First-principles data

1. Os [P6_3/mmc, no. 194], Li on a lattice site: r2SCAN meta-GGA QTAIM atomic charge q(Li) 0.84 e, local magnetic moment on Li 0 μB, relaxation volume ΔV_rel -1.6 Å^3, minimum Li-Os distance 2.69 Å
2. NiSi2 [Fm-3m], Li migration by the interstitial mechanism: r2SCAN meta-GGA net Bader charge of the Li atom in the transition state 0.82 e, Li magnetic moment at the saddle point 0 μB, saddle-point relaxation volume 12.2 Å^3, d_min(Li-Ni) at the TS 2.26 Å, d_min(Li-Si) at the TS 2.29 Å